| Crystal | Space group | Case | Method | Film RI at 213 nm | Film extinction coefficient at 213 nm |
|---|---|---|---|---|---|
| Mg2CdN2 | I4/mmm | gap: HSE06, wavelength: 213, period: 100, width: 30, height: 150 | r2SCAN with the gap of HSE06, with independent particles | 2.35 | 1.20 |